r²SCAN predicts that Hg1 Mg1 S4 Zn2 (P3m1, No. 156) (ordering with P3m1 symmetry, 20% of pairs unlike) has a lattice constant a of 3.931 Å, a lattice constant c of 13.05 Å, a density of 4.600 g/cm³ and a mean distance to the nearest neighbour of 2.386 Å.

GGA-PBEsol predicts that Al2 Ga1 In1 O6 (R3, No. 146) (-2.4% uniaxial deformation along [0001]) has a lattice constant a of 5.046 Å, a lattice constant c of 13.02 Å, a density of 5.804 g/cm³, a mean distance to the nearest neighbour of 1.906 Å, a shortest distance from In to its first shell of neighbours of 2.067 Å and a longest distance from In to its first shell of neighbours of 2.294 Å.

r2SCAN+D3(BJ) predicts that Al3B3N4As2 (P3m1) has a lattice constant a of 2.946 Å, a lattice constant c of 20.69 Å, a density of 3.409 g/cm³, a mean distance to the nearest neighbour of 1.842 Å, a shortest distance from As to its first shell of neighbours of 2.044 Å and a longest distance from As to its first shell of neighbours of 2.511 Å.

GGA-PBE predicts that NaCl-type tin antimonide has a lattice constant a of 6.181 Å, a density of 6.763 g/cm³, a mean distance to the nearest neighbour of 3.091 Å, a shortest distance from Sn to its first shell of neighbours of 3.091 Å and a longest distance from Sn to its first shell of neighbours of 3.091 Å. In the lab, SnSb (Fm-3m) shows a = 6.13 Å (NaCl type) and a density of 6.94 g/cm³ (B1).

r²SCAN gives HfNb5CN5 (P3m1) (at 4 GPa) a lattice constant a of 3.135 Å, a lattice constant c of 15.29 Å, a density of 9.252 g/cm³, a mean distance to the nearest neighbour of 2.190 Å, a shortest distance from Hf to its first shell of neighbours of 2.187 Å and a longest distance from Hf to its first shell of neighbours of 2.216 Å.

GGA-PBEsol predicts that Fe2 Ni2 O1 (Cmmm, No. 65) (+0.75% uniaxial deformation along [001]) has a lattice constant a of 6.172 Å, a lattice constant b of 6.567 Å, a lattice constant c of 2.615 Å, a density of 7.680 g/cm³, a mean distance to the nearest neighbour of 1.967 Å and a shortest distance from Ni to its first shell of neighbours of 1.913 Å.

DFT-LDA predicts that B1 Li1 Se2 (P3m1, No. 156) ((0001) in-plane biaxial strain of -1.5%) has a lattice constant a of 3.453 Å, a lattice constant c of 6.500 Å, a density of 4.348 g/cm³, a mean distance to the nearest neighbour of 2.069 Å, a shortest distance from Se to its first shell of neighbours of 1.890 Å and a longest distance from Se to its first shell of neighbours of 2.187 Å.

DFT-LDA gives Ge1 O4 Si1 (Pmn2$_{1}$, No. 31) a lattice constant a of 2.772 Å, a lattice constant b of 8.574 Å, a lattice constant c of 4.264 Å, a density of 5.396 g/cm³ and a mean distance to the nearest neighbour of 1.803 Å.

GGA-PBEsol gives BST50 (P4mm, No. 99) ((110) in-plane biaxial strain of +1%) a lattice constant a of 3.938 Å, a lattice constant c of 8.024 Å, a density of 5.562 g/cm³, a mean distance to the nearest neighbour of 2.073 Å, a shortest distance from O to its first shell of neighbours of 1.823 Å and a longest distance from O to its first shell of neighbours of 2.091 Å.

GGA-PBEsol predicts that Ge1 Pb1 Si1 Sn1 (Pmm2, No. 25) ((001) in-plane biaxial strain of -1.5%) has a lattice constant a of 4.278 Å, a lattice constant b of 4.284 Å, a lattice constant c of 18.75 Å, a density of 6.184 g/cm³, a mean distance to the nearest neighbour of 2.636 Å and a shortest distance from Pb to its first shell of neighbours of 2.657 Å.

PBE+U predicts that Eu2 Mn1 Y1 (Pnma, No. 62) has a lattice constant a of 8.081 Å, a lattice constant b of 10.07 Å and a lattice constant c of 6.497 Å.

DFT-LDA predicts that Al1 Co2 Mo1 (Fm-3m, No. 225) has a lattice constant a of 5.763 Å, a density of 8.358 g/cm³, a mean distance to the nearest neighbour of 2.495 Å, a shortest distance from Al to its first shell of neighbours of 2.495 Å and a longest distance from Al to its first shell of neighbours of 2.495 Å.